Simulation summary

r2SCAN-D4//ωB97X-D3(BJ) gives gaseous BH2 (name: boron dihydride) (remark: not checked against measurements) a vertical ionization energy of 9.33 eV and a vertical electron affinity of 0.46 eV.

ωB97M-V/SMD//B3LYP-D4 gives the aqueous cleavage of the Si-N bond of Si(SiH3)(NH2)2-NHSiH3 (a cluster model of silicon-rich nitride) by acid hydrolysis with H3O⁺ (3 further explicit waters, etchant at 1 mol/L, associative path) (remark: this method missed its lab check) an electronic energy of the third intermediate relative to the separated reactants (adduct) of -133.6 kJ/mol and an electronic energy of the product complex relative to the separated reactants of -177.6 kJ/mol.

HSE06-D3(BJ)//r2SCAN+rVV10 gives the etch step (*O)3Si(CH3) + HF(g) → (*O)3SiF + CH4(g) (HF replacing CH3) on amorphous SiO2 with 4.1 Si-CH3 per nm² (Si site with initial d(Si–O) = 1.62, 1.64, 1.67 Å and d(Si–C) = 1.85 Å, 1.45 nm² supercell) (remark: r2SCAN+rVV10 missed its lab check on barriers; may include the release of crowding strain; one patch of a glass that a learned potential made; one site of one small amorphous model) an activation barrier (from the adsorbed state) of 1.91 eV, a transition-state energy (relative to the separated reactants) of 1.51 eV and a reverse barrier (from the adsorbed products) of 3.30 eV.

DFT-r2SCAN gives Mg_Al at an a-type edge threading dislocation in AlN (#186) (Burgers vector 1/3⟨11-20⟩, line along [0001], glide plane (1-100), core structure: 4 ring, one defect per 10.0 Å of line) (remark: this method missed its lab check in Si; the clean core has a lower form, which was corrected for) a binding energy to the dislocation (positive if they attract, charge -1) of 1.60 eV and a binding energy to the dislocation (positive if they attract, charge 0) of 2.21 eV.

DFT-PBEsol gives the band of the bend of SiH bonded to two C and Si (the higher in wavenumber of 2 such; 3 modes per cell) at the reacting site before the step CH3(g) + H* → CH4(g) (at a surface Si atom) on H-covered 3C-SiC(001)-2×1 (1.5 nm² per periodic cell) (remark: not checked against measurements; less sure, as it couples to atoms that were held; rough, from few k-points) an infrared intensity (per cell, summed over both in-plane directions) of 670 km/mol.

r2SCAN on r2SCAN+rVV10 geometries gives a surface N atom (bonded to 3 H and Si; donating an H bond to I, donating an H bond to N; level with the adsorbate-free surface's top heavy atom) beside reacted HI (split into I (with no bond to the surface) and H (on N)) on (0001) surface of β-Si3N4 with NH2 and NH coverages of 6.0 and 6.0 nm⁻² (surface concentration Γ = 0.67 nm⁻²) (remark: other products may be lower) a Bader charge of N (ground state) of -1.55 e and a Bader charge of N (with the core hole, counting its charge) of -1.44 e.

DFT-HSE06 predicts that ZrP2 (#62) (r2SCAN-optimized geometry with lattice parameters b < a < c) has a ballistic conductance per area (across the (001) plane) of 0.0797 ×10¹⁵ S/m², a ballistic conductance per area (across the (100) plane) of 0.166 ×10¹⁵ S/m², a ballistic conductance per area (across the (010) plane) of 0.130 ×10¹⁵ S/m², a ballistic conductance per area (across the (110) plane) of 0.144 ×10¹⁵ S/m², a ballistic conductance per area (across the (101) plane) of 0.145 ×10¹⁵ S/m² and a ballistic conductance per area (across the (011) plane) of 0.128 ×10¹⁵ S/m².

r2SCAN+rVV10//rev-vdW-DF2 gives the reaction CCHCHCHC* → CCHCHCC* + H* on Ir(211) (remark: the same calculation in rev-vdW-DF2 missed its lab check) an activation barrier from the adsorbed reactant of 0.75 eV.

r2SCAN + transition-state theory predicts that an O vacancy in amorphous In-Zn oxide (In:Zn = 1:3) (mean over samples) (remark: a learned potential made the glass; not checked against measurements) has an activation energy of the defect's diffusivity (charge +2, 100 to 400 °C) of 1.21 eV.

RPBE predicts that MeNH2 adsorbed on bare NiSi(010), in the setting Pnma, whose b is the shortest axis (intact molecule, surface coverage 0.89 nm^-2) (remark: not checked against measurements; the thin slab distorts; the surface is metastable, as it has a lower form) has an adsorption energy (negative if bound) of -0.85 eV.

optB88-vdW//rev-vdW-DF2 gives SiFCH3(a) → CH3(a) + SiF(a) on the tungsten (110) surface (remark: the same calculation in rev-vdW-DF2 missed its lab check) an activation barrier from the adsorbed reactant of 0.38 eV.

rev-vdW-DF2//r2SCAN+rVV10 gives the reaction H2(g) + CH3* → H* + CH4(g) (exchange with a surface group; the molecule's H atom bonds to the surface group's C atom, and the rest of the molecule stays on the surface) at a surface Ga atom on GaN (11-20) surface, otherwise clean (H adsorbed on a neighbouring N atom, 1.14 nm² slab cell) (remark: not checked against measurements) a transition-state energy (relative to the separated reactants) of 1.10 eV and a reverse barrier (from the adsorbed products) of 1.11 eV.

r2SCAN-D4//ωB97X-D3(BJ) predicts that the gas-phase formation of Al(SiHCl2)(CH3)2 and HCl from Al(CH3)2Cl and SiH2Cl2 by silylation (remark: not checked against measurements; the saddle lies below the separated products) has an activation enthalpy at 298 K (from separated reactants, singlet path) of 143.3 kJ/mol.

rev-vdW-DF2 predicts that BH2OC(CF3)(CHC(CF3)(O))* on Rh(211) (remark: this method missed its lab check) has an adsorption energy (negative if bound) of -2.88 eV and a formation energy (against BH3(g), H2O(g), CH4(g), HF(g) and H2(g)) of 5.30 eV.

r2SCAN on r2SCAN+rVV10 geometries gives the reaction Si-F + H2 → Si-H + HF of one molecule with one Si-F bond in FSG (SiOF) with 7 at.% F (modeled as Si36F8O68) (at one 1.59 Å bond selected for a low transition-state energy, attacked Si coordinated by F (1.59 Å) and three O (1.61, 1.61 and 1.61 Å), leaving F by 1 Si) (remark: the same calculation in r2SCAN+rVV10 missed its lab check on reaction energies; the glass is a bond-switching model) a reaction energy (from the free gas and the empty glass, with the by-product removed to the gas, negative if favourable) of 1.46 eV.

HSE06 on r2SCAN geometries gives the 28 Ga atoms in a-In–Ga–Zn–O with cation ratio In:Ga:Zn = 2:2:1 (sample 7, generated by quenching, no defect introduced) (remark: such values missed their lab check; a learned potential made the glass) a mean size of the quadrupole coupling C_Q of ⁷¹Ga (over all) of 16.7 MHz, a mean size of the quadrupole coupling C_Q of ⁷¹Ga (over the 18 bonded to 4 O) of 17.9 MHz and a mean size of the quadrupole coupling C_Q of ⁷¹Ga (over the 9 bonded to 5 O) of 15.7 MHz.

DFT-HSE06 gives C on O's site next to a vacancy of O in HfZrO4 (Pc) (polar orthorhombic phase, Hf and Zr in alternate (001) planes, charge -1, spin 1/2, on the O site with 1 Hf and 2 Zr at a mean 2.11 Å and the O site with 2 Hf and 2 Zr at a mean 2.19 Å, about C1 symmetry, nucleus: Zr with 6 O at 2.11 to 2.23 Å, with the most spin) (remark: this charge is never the stable one; the isotropic part lacks core polarization) an axial ⁹¹Zr hyperfine coupling b (A∥ = a + 2b) of -17.6 MHz.

r2SCAN+rVV10 gives the reaction N2H4 → NHNH2* + H* (dissociative adsorption) on bare Si(100), with buckled dimers (p(2×2)) (A_cell = 1.18 nm²) (remark: its k-points omit Γ, so the gap may be too wide) a theoretical gap of the thin slab with its surface states (before the step) of 0.44 eV, a theoretical gap of the thin slab with its surface states (at the transition state) of 0.46 eV and a theoretical gap of the thin slab with its surface states (with the products adsorbed) of 0.41 eV.

DFT-HSE06 gives hydrogen interstitial defect in amorphous In-Ga-Zn oxide of metal composition In:Ga:Zn = 2:1:1 (Fermi level at the conduction band edge, relative to ½H2) (remark: a learned potential made the glass; not checked against measurements) a standard deviation over samples of the formation energy at the most stable site (charge +1) of 0.15 eV and a standard deviation over samples of the formation energy at the most stable site (charge -1, counting only the hydride at -1) of 0.15 eV.

HSE06 on r2SCAN geometries gives a Zn atom (bonded to 4 O; 2.53 Å from the defect) at interstitial H (charge +1; as a hydroxyl; nearest metals Zn at 2.5 Å, Zn at 2.5 Å, In at 2.6 Å, Zn at 2.7 Å and Ga at 3.1 Å) in amorphous InGaZnO4 (remark: such values missed their lab check; a learned potential made the glass; includes a lasting rearrangement of the glass; the sign means little, as η is near 1) a quadrupole coupling C_Q of ⁶⁷Zn of -29.8 MHz.

ωB97X-D3(BJ) gives the transition state of the gas-phase abstraction Zn(C2H5)2 + OH → Zn(C2H4)(C2H5) + H2O (doublet path) a C-H distance (breaking bond) of 1.37 Å, a C-H Mayer bond order (breaking bond) of 0.57, a O-H distance (forming bond) of 1.26 Å and a O-H Mayer bond order (forming bond) of 0.40.

transition-state theory on optB88-vdW//r2SCAN+rVV10 gives the reaction O-H* + Hf(OtBu)4 → O-Hf(OtBu)3* + tBuOH (Hf(OtBu)4 = tetrakis(tert-butoxo)hafnium) on amorphous Ta2O5 with 4.7 OH/nm² (1.27 nm² supercell, gas pressure 10 Pa) (remark: r2SCAN+rVV10 missed its lab check on sticking probabilities; a higher saddle may lie on the way; a lower path may exist; crowded by its periodic images; one patch of a glass that a learned potential made; the slab has a lower form) a log10 of the net rate per site in s⁻¹, ignoring competing reactions (150 °C) of 4.1, a log10 of the net rate per site in s⁻¹, ignoring competing reactions (250 °C) of 4.0, a log10 of the net rate per site in s⁻¹, ignoring competing reactions (350 °C) of 4.0 and a log10 of the net rate per site in s⁻¹, ignoring competing reactions (450 °C) of 4.0.

r2SCAN+rVV10 predicts that wurtzite ZnO ((0001) film at -3% biaxial strain, single domain) (remark: not checked against measurements) has an elastic constant C11 of 215 GPa, an elastic constant C12 of 143 GPa, an elastic constant C13 of 134 GPa, an elastic constant C33 of 290 GPa and an elastic constant C44 of 29 GPa.

binary-encounter-Bethe (BEB) theory on Hartree-Fock orbitals with an ωB97M-V threshold predicts that gaseous CFBr (name: bromofluoromethylene) (remark: not checked against measurements) has a total electron-impact ionization cross section at 12 eV of 0.166 Å², a total electron-impact ionization cross section at 15 eV of 0.995 Å², a total electron-impact ionization cross section at 20 eV of 2.29 Å², a total electron-impact ionization cross section at 30 eV of 4.20 Å², a total electron-impact ionization cross section at 50 eV of 5.89 Å² and a total electron-impact ionization cross section at 70 eV of 6.30 Å².

transition-state theory on r2SCAN+rVV10 gives the reaction aniline → NHPh* + H* (by N-H scission, on the surface's metal atoms) on bare tetragonal W2N(001), of the β-Mo2N type (1.46 nm² supercell, gas pressure 10 Pa) (remark: this method missed its lab check on sticking probabilities; the slab has a lower form; with estimated vibrations) a log10 of the prefactor of the reaction from the adsorbed state in s⁻¹ (250 °C) of 12.4 and a log10 of the rate constant of the reaction from the adsorbed state in s⁻¹ (250 °C) of 4.8.

scalar-relativistic CCSD(T) predicts that an isolated system of one neutral molybdenum atom and one neutral cesium atom (lowest state found, referenced to the free atoms) (remark: not checked against measurements) has an interaction energy (0.35 Å apart) of 8742.0 eV, an interaction energy (0.4 Å apart) of 6026.0 eV, an interaction energy (0.45 Å apart) of 4348.0 eV, an interaction energy (0.5 Å apart) of 3235.6 eV, an interaction energy (0.6 Å apart) of 1856.0 eV and an interaction energy (0.7 Å apart) of 1078.8 eV.

HSE06 (partly with r2SCAN force constants) + T-matrix and Boltzmann transport predicts that Cl_O in beta-Ga2O3 (#12) (O site (CN = 3, two octahedral Ga neighbors), defect charge +1, defect density 1e20 cm^-3, carrier scattering of phonons excluded, lattice constants a > c > b) (remark: the same calculation in r2SCAN missed its lab check on dopants that give free carriers; the defect's scattering is probably a little low) has a lattice thermal conductivity at 300 K (along a) of 11.4 W/(m K), a lattice thermal conductivity at 300 K (along b) of 17.5 W/(m K) and a lattice thermal conductivity at 300 K (perpendicular to a and b) of 15.2 W/(m K).

ωB97M-V//ωB97X-D3(BJ) gives the gas-phase ion-pair formation e⁻ + AlMe(Me-amd) → AlMe⁺ + Me-amd⁻ + e⁻ (Me-amd: N,N'-dimethylacetamidinato) (remark: not checked against measurements) a thermochemical threshold energy at 0 K of 9.24 eV.

PBEsol ΔSCF on r2SCAN+rVV10 geometries predicts that a surface Ru atom (bonded to 9 Ru, and to I of the adsorbate; 1.2 Å below the adsorbate-free surface's top heavy atom; one of 3 alike) beside reacted SiH2I2 (split into HISi (on O and Ru), H (on Ru) and I (on Ru)) on Ru(0001) with one hcp-bound O atom per four top-layer Ru atoms (2×2 periodicity) (surface concentration Γ = 0.99 nm⁻²) (remark: its lab check passed, but had no case like this; other products may be lower) has a core-level Ru 3d5/2 binding energy (from the Fermi level, calibrated to one measured line) of 279.71 eV and a core-level Ru 3d5/2 binding-energy shift (relative to the substrate's own line) of -0.28 eV.

r2SCAN+rVV10 predicts that a metal–insulator–metal stack (P42/nmc HfO2 (100) film, CoSi2 (001) electrodes with Si termination, short-circuited) (8 cation planes thick, clamped to the polar phase's lattice, pseudocubic indices, fourfold axis in the plane along the polar phase's long axis, fluorite-type CoSi2 strained to fit the film, abrupt single-domain model) (remark: not checked against measurements; the electrode is strained by up to 5.6%; the film's middle turned polar) has an out-of-plane electric field in the film (magnitude) of 0.0 MV/cm.

rev-vdW-DF2 on r2SCAN+rVV10 geometries gives free-standing monolayer 1H-MoS2 with one Re_Mo substitutional defect and one adsorbed Na atom (remark: the same calculation in r2SCAN+rVV10 missed its lab check) a binding energy (at its deepest site, against the free atom, positive if bound) of 1.43 eV, an energy relative to the free atom (at the transition state for passing through) of 5.75 eV, an energy relative to an adatom on the pristine sheet (at its deepest site) of -0.24 eV and an energy relative to an adatom on the pristine sheet (at the transition state for passing through) of 6.93 eV.

r2SCAN+rVV10 predicts that a surface Mo atom (bonded to O and 10 Mo, and to Cl of the adsorbate; 1.1 Å below the adsorbate-free surface's top heavy atom; one of 2 alike) beside reacted SiMe3Cl (split into C3H9Si (on O) and Cl (on Mo)) on Mo(110) with one threefold-site O atom per two top-layer Mo atoms (2×1 periodicity) (surface concentration Γ = 0.89 nm⁻²) (remark: other products may be lower) has a bond length Mo-O of 2.08 Å, a shortest bond length Mo-Mo of 2.60 Å, a longest bond length Mo-Mo of 3.24 Å and a bond length Mo-Cl (to the adsorbate) of 2.67 Å.